Within r²SCAN, a vacancy of Mo next to interstitial H in 2H-MoS2 [P63/mmc] (2H polytype, at the measured lattice, charge -3) (remark: such values missed their lab check, which had only other elements; an unsure alignment) is found to have an initial-state S 2p BE shift vs. pristine bulk (one atom, 0.5 Å from defect center) of -0.78 eV, an average change in molybdenum 3d binding energy from its perfect-crystal value for 2 atoms 2.5 Å from the defect center (initial-state approximation) of -1.25 eV, an initial-state S 2p BE shift vs. pristine bulk (one atom, 2.7 Å from defect center) of -1.86 eV, an average change in sulfur 2p binding energy from its perfect-crystal value for 2 atoms 2.8 Å from the defect center (initial-state approximation) of -2.06 eV, an average change in sulfur 2p binding energy from its perfect-crystal value for 2 atoms 3.6 Å from the defect center (initial-state approximation) of -0.92 eV and an average change in molybdenum 3d binding energy from its perfect-crystal value for 2 atoms 3.7 Å from the defect center (initial-state approximation) of -1.37 eV.
Na on Zn's site next to interstitial H in zinc-blende ZnS [F-43m] (charge 0) was studied in r²SCAN (remark: such values missed their lab check, which had only other elements), where its average change in sulfur 2p binding energy from its perfect-crystal value for 3 atoms 2.5 Å from the defect center (initial-state approximation) equals -0.73 eV, its initial-state S 2p BE shift vs. pristine bulk (one atom, 2.6 Å from defect center) equals 0.93 eV, its average change in zinc 2p binding energy from its perfect-crystal value for 3 atoms 3.8 Å from the defect center (initial-state approximation) equals 0.05 eV, its average change in zinc 2p binding energy from its perfect-crystal value for 2 atoms 3.9 Å from the defect center (initial-state approximation) equals -0.15 eV, its average change in zinc 2p binding energy from its perfect-crystal value for 3 atoms 4.0 Å from the defect center (initial-state approximation) equals 0.20 eV and its average change in sulfur 2p binding energy from its perfect-crystal value for 3 atoms 4.3 Å from the defect center (initial-state approximation) equals 0.03 eV.